Task: estimate the MACE-MPA-0 (machine-learned potential) result for triclinic Cd2Zn2Hg2S3Se3 [P1] (ordered P1 structure with 50% unlike-atom pairs).
Answer: volume 26.1 Å³/atom

Task: estimate the BLYP result for orthorhombic NbNi2 [Immm].
Answer: density of states within about 0.2 eV of the Fermi level 0.717 states/eV per atom and mean Fermi velocity 3.919 10⁵ m/s

Q: What does rVV10 give for monoclinic C8H6Te2 [P21/c] (1.5 GPa) (remark: doubtful)?
A: The electron effective mass is 1.58 m_e.

Task: estimate the MACE-MPA-0 (machine-learned potential) result for tetragonal Ta5Os [P4/mmm].
Answer: volume 17.5 Å³/atom

Task: estimate the N12 result for NiIn5 [I4/mcm] (+0.75% biaxial strain in the (001) plane).
Answer: density of states within about 0.4 eV of the Fermi level 0.373 states/eV per atom

Q: What does hybrid DFT (HSE06) give for monoclinic ordered W0.75Mo0.25O3 [Cm]?
A: The theoretical smallest direct gap is 2.243 eV.

Task: estimate the DFT (LDA) result for orthorhombic YAu4Ga [Cmmm] (remark: doubtful: it includes the strain energy of another functional's geometry).
Answer: formation energy -0.49 eV/atom

Task: estimate the MACE-MPA-0 (machine-learned potential) result for cubic IrAu7 [Fm-3m] (remark: without LO-TO splitting).
Answer: highest zone-center phonon 147 cm-1

Task: estimate the PET-OMat-S (machine-learned potential) result for hexagonal La3CuTiSe7 [P63].
Answer: elastic constant C44 23.15 GPa, Poisson's ratio (Hill average) 0.296, longitudinal speed of sound in a polycrystal 3.784 km/s, transverse speed of sound in a polycrystal 2.037 km/s and elastic Debye temperature 228.2 K

Q: What does r2SCAN+SOC give for tetragonal Li2BaCrO4 [I-42m] (moments aligned in the same direction)?
A: The largest spin moment on one atom is 1.810 μB and the largest orbital moment on one atom, in size is 0.028 μB.

Task: estimate the r2SCAN+rVV10 result for monoclinic Bi3GaS3Te3 [Pm] (+2.4% (001) biaxial strain, out-of-plane dimension fixed).
Answer: mean distance to the nearest neighbour 2.687 Å, shortest distance from Te to its first shell of neighbours 2.708 Å and longest distance from Te to its first shell of neighbours 3.076 Å

Task: estimate the rVV10 result for orthorhombic Mo2NbSnS8 [Amm2] (under uniaxial strain of -0.8% in the [001] direction).
Answer: theoretical band gap 0.00 eV

Q: What does SOGGA give for tetragonal MnFe5Ni2 [P4/mmm] (remark: doubtful: it includes the strain energy of another functional's geometry)?
A: The formation energy is 0.16 eV/atom.

Q: What does DFT (PBEsol) give for orthorhombic B3P2As [Pmm2] (8 GPa) (remark: doubtful)?
A: The static dielectric constant is 9.7.

Q: What does DFT (PBEsol) give for orthorhombic MgVGaO4 [Imma]?
A: The volume is 10.2 Å³/atom.

Q: What does rev-vdW-DF2 give for trigonal TiMo3S2Se4Te2 [P3m1]?
A: The density of states within about 0.4 eV of the Fermi level is 0.326 states/eV per atom, the spin polarisation near the Fermi level is 3.03 % and the largest spin moment on one atom is 0.181 μB.

Q: What does r2SCAN+rVV10 give for ZrFe2Sb [P63/mmc] (remark: not the ground state)?
A: The formation energy is -0.16 eV/atom.

Task: estimate the DFT (r2SCAN) result for cubic HfPdAgAl [F-43m].
Answer: density of states within about 0.4 eV of the Fermi level 0.387 states/eV per atom

Q: What does PET-MAD-S 1.6 (machine-learned potential) give for tetragonal magnesium orthogermanate (Mg2GeO4) [I-42d] ((001) biaxial strain, ε = -1.5%)?
A: The energy relative to the unstrained cell is 2.119 meV/atom and the mean in-plane stress, positive in tension is -1.803 GPa.

Task: estimate the PET-OMat-S (machine-learned potential) result for Co5NiSn6 [Cmmm].
Answer: lowest optical phonon at the zone centre (negative if imaginary) -26.28 cm⁻¹

Task: estimate the hybrid DFT (HSE06) result for Ti2MoNi [Fm-3m] (remark: doubtful: it includes the strain energy of another functional's geometry).
Answer: formation energy -0.25 eV/atom

Task: estimate the DFT (r2SCAN) result for tetragonal Co3CuAl4 [P4/mmm] (under uniaxial strain of +1.2% in the [100] direction).
Answer: lattice constant c 11.63 Å, density 6.186 g/cm³, mean distance to the nearest neighbour 2.462 Å, shortest distance from Cu to its first shell of neighbours 2.553 Å, longest distance from Cu to its first shell of neighbours 2.980 Å and mean transverse strain -0.353 %

Q: What does HLE16 give for pyrochlore bismuth stannate ((110) biaxial strain, ε = -1%)?
A: The theoretical band gap is 3.84 eV.
In experiments on unstrained Bi2Sn2O7 (phase not stated), the optical gap is 2.75 eV (Tauc plot, hydrothermal powder, UV-vis diffuse reflectance).

Task: estimate the DFT (LDA) result for orthorhombic Cd2MgS2Se [Imm2].
Answer: electron effective mass 0.14 m_e

Task: estimate the DFT (r2SCAN) result for hexagonal strontium nickelate (SrNiO3) [P63mc].
Answer: lattice constant a 5.392 Å, lattice constant c 4.771 Å, density 5.372 g/cm³ and mean distance to the nearest neighbour 2.026 Å

Task: estimate the r2SCAN+rVV10 result for orthorhombic GeH3BrClF [Pnma].
Answer: electron effective mass 2.52 m_e

Q: What does DFT (LDA) give for tetragonal MnAgIn2Te4 [I-42m] ((001) biaxial strain, ε = +1.5%)?
A: The density of states within about 0.2 eV of the Fermi level is 0.358 states/eV per atom, the spin polarisation near the Fermi level is -66.84 % and the largest spin moment on one atom is 4.318 μB.

Task: estimate the HSE06@PBE result for a sheet of AlSe (-1% biaxial strain in its plane).
Answer: theoretical smallest direct gap 3.443 eV

Q: What does rev-vdW-DF2 give for monoclinic Mo3VSe4Te4 [Pm] (under uniaxial strain of -1.5% in the [010] direction)?
A: The density of states within about 0.4 eV of the Fermi level is 0.412 states/eV per atom, the energy relative to the unstrained cell is 1.856 meV/atom and the uniaxial stress, positive in tension is -1.635 GPa.

Q: What does DFT (r2SCAN) give for rhombohedral MgB2GeO6 [R-3]?
A: The hole mass (harmonic mean over directions) is 1.444 m_e.

Q: What does PBEsol+D3(BJ) give for hexagonal KCdCO3Cl [P-6m2]?
A: The volume is 15.8 Å³/atom.

Q: What does DFT (PBEsol) give for Ti2TaVN2 [P4mm] (-1% biaxial strain in the (100) plane)?
A: The reflectance at 589 nm is 54.61 %, the refractive index at 589 nm is 2.833, the extinction coefficient at 589 nm is 3.205, the refractive index at 193 nm is 1.585 and the extinction coefficient at 193 nm is 2.289.